Computed values

We ran SevenNet-l3i5 (machine-learned potential) on an AlLaO3(010) slab [C2/c, #15] (9.8 Å film) and found that its surface energy γ is 1.02 J/m2.